ωB97M-V with measured sublimation enthalpies and rev-vdW-DF2's formation energy of the solid gives the reaction Ti(N(CH3)2)4(g) + 3/2 SiH3Cl(g) → TiSi(s) + 1/2 SiHCl3(g) + 4 CH3NCH2(g) + 4 H2(g) (remark: this method missed its lab check) a reaction enthalpy at 298 K of 3.55 eV.
CCSD(T) with measured sublimation enthalpies gives the reaction Rh(EtCp)(chd)(g) + 14 H2O(g) → Rh(s) + C6H6(g) + 7 CO2(g) + 39/2 H2(g) (chd: 1,3-cyclohexadiene) a reaction enthalpy at 298 K of 6.02 eV.